Computed values

## CsBaRu2Ir2As4 (P-4m2)
r2SCAN results
density ρ: 8.35 g/cc
energy relative to the most stable decomposition products: -6 meV per atom
atomisation energy per atom: 4.81 eV/atom
N(E$_{F}$): 0.19 per eV per atom

## RbAu$_{5}$ (P6/mmm)
r2SCAN results
density ρ: 13.47 g/cc
atomisation energy per atom: 3.19 eV/atom
N(E$_{F}$): 0.223 per eV per atom

## RaHf8C2N8 (Pm), no spin
r2SCAN results
density ρ: 11.18 g/cc
atomisation energy per atom: 7.26 eV/atom
N(E$_{F}$): 0.095 per eV per atom

## FeNi$_{2}$Ir$_{2}$ (R$\bar{3}$m)
r2SCAN results
density ρ: 14.69 g/cc
energy relative to the most stable decomposition products: 154 meV per atom
atomisation energy per atom: 5.60 eV/atom
N(E$_{F}$): 1.01 per eV per atom

## NbTlB (Cmcm)
r2SCAN results
density ρ: 10.13 g/cc
atomisation energy per atom: 5.13 eV/atom
N(E$_{F}$): 0.428 per eV per atom

## KNa$_{2}$Ba$_{4}$AgTe$_{4}$F$_{4}$ (P$\bar{4}$2m)
r2SCAN+rVV10 results
density ρ: 5.05 g/cc
atomisation energy per atom: 4.22 eV/atom

## Ba$_{3}$Lu$_{2}$O$_{5}$I$_{2}$ (I4/mmm)
r2SCAN results
density ρ: 6.60 g/cc
energy relative to the most stable decomposition products: 14 meV per atom
atomisation energy per atom: 5.73 eV/atom

## La$_{2}$MgSnO$_{6}$ (P2$_{1}$/c)
r2SCAN results
density ρ: 6.61 g/cc
energy relative to the most stable decomposition products: -13 meV per atom
atomisation energy per atom: 6.06 eV/atom

## NbNiB (Cmcm)
r2SCAN results
density ρ: 8.11 g/cc
atomisation energy per atom: 6.35 eV/atom
N(E$_{F}$): 0.41 per eV per atom

## Mg3Pt3Au2B (P-62m)
revTPSS results
density ρ: 13.03 g/cc
N(E$_{F}$): 0.24 per eV per atom

## ZrZn$_{3}$ (P6$_{3}$/mmc)
r2SCAN results
density ρ: 7.45 g/cc
energy relative to the most stable decomposition products: -4 meV per atom
atomisation energy per atom: 2.85 eV/atom
N(E$_{F}$): 0.42 per eV per atom

## Nb7S12F (P31m)
r2SCAN+rVV10 results
density ρ: 3.98 g/cc
energy relative to the most stable decomposition products: 32 meV per atom
atomisation energy per atom: 5.65 eV/atom
N(E$_{F}$): 0.33 per eV per atom

## Sc$_{2}$Sb (P4/nmm)
r2SCAN results
density ρ: 5.05 g/cc
energy relative to the most stable decomposition products: 7 meV per atom
atomisation energy per atom: 4.43 eV/atom

## Ba4O(O2)3 (I4/mmm)
r2SCAN results
density ρ: 5.64 g/cc
energy relative to the most stable decomposition products: 14 meV per atom
atomisation energy per atom: 4.74 eV/atom

## Ba3AgPb3 (C2/m)
r2SCAN results
density ρ: 7.22 g/cc
energy relative to the most stable decomposition products: 21 meV per atom
atomisation energy per atom: 3.15 eV/atom
N(E$_{F}$): 0.39 per eV per atom

## AgGaSnF$_{7}$ (Imma)
r2SCAN results
density ρ: 4.51 g/cc
atomisation energy per atom: 3.84 eV/atom
N(E$_{F}$): 0.186 per eV per atom

## Au$_{3}$Ti$_{6}$N$_{4}$ (P3m1)
r2SCAN results
density ρ: 9.58 g/cc
energy relative to the most stable decomposition products: 63 meV per atom
atomisation energy per atom: 5.76 eV/atom
N(E$_{F}$): 0.39 per eV per atom

## YCuC (P4$_{2}$/mmc), non-spin-polarized
r2SCAN results
density ρ: 5.76 g/cc
atomisation energy per atom: 5.48 eV/atom
N(E$_{F}$): 0.133 per eV per atom

## Y$_{3}$O$_{4}$F (Cmc2$_{1}$)
r2SCAN results
density ρ: 4.31 g/cc
energy relative to the most stable decomposition products: 62 meV per atom
atomisation energy per atom: 7.01 eV/atom

## Ni9Al2O12 (C2/m)
r2SCAN+U results
density ρ: 6.08 g/cc
energy relative to the most stable decomposition products: 47 meV per atom

## SnGeAsTe (P4/mmm)
r2SCAN+rVV10 results
density ρ: 6.55 g/cc
energy relative to the most stable decomposition products: 187 meV per atom
atomisation energy per atom: 3.26 eV/atom
N(E$_{F}$): 0.28 per eV per atom

## CoNb4S9 (Cm)
r2SCAN+rVV10 results
density ρ: 3.80 g/cc
energy relative to the most stable decomposition products: 204 meV per atom
atomisation energy per atom: 5.22 eV/atom
N(E$_{F}$): 0.23 per eV per atom

## Zr$_{2}$GaN (P6$_{3}$/mmc)
r2SCAN results
density ρ: 6.86 g/cc
energy relative to the most stable decomposition products: 69 meV per atom
atomisation energy per atom: 6.02 eV/atom
N(E$_{F}$): 0.31 per eV per atom

## CaCdBe(SeO$_{4}$)F$_{4}$ (I$\bar{4}$m2)
r2SCAN results
density ρ: 4.10 g/cc
energy relative to the most stable decomposition products: 30 meV per atom
atomisation energy per atom: 4.43 eV/atom